compound, symmetry, system, method, remark, result
(100) monoclinic MgNi6In5 surface, "C2/m, no. 12", 13.1-Å-thick slab, PBEsol, -, density of states within about 0.2 eV of the Fermi level 0.602 states/eV per atom
Hf2Nb3MoN6, Amm2, -, HSE06, -, calculated band gap 0.00 eV
Fe3Ir, -, "(100) film, ~8 Å slab cut parallel to {0001} of the hexagonal parent structure, with Co occupying the outermost Fe sites", HSE06, -, calculated band gap 0.00 eV
orthorhombic Zr5TiZn6, "Cmmm, no. 65", "neutral zirconium vacancy defect (Vac_Zr) (site 3 of 3), 36-atom cell, chemical potentials of the pure elements", LDA, doubtful: it includes the strain energy of another functional's geometry, formation energy 2.44 eV